Simulation summary

[r2SCAN] Ta₄Ni₂S₇O₅ (space group Amm2, no. 38): average distance between S and its 3 nearest neighbours = 2.390 Å
[HSE06] Al4N3P (space group Pm), +3% biaxial strain in the (001) plane (remark: without LO-TO splitting): highest phonon wavenumber at q = 0 (without LO–TO splitting) = 704 cm⁻¹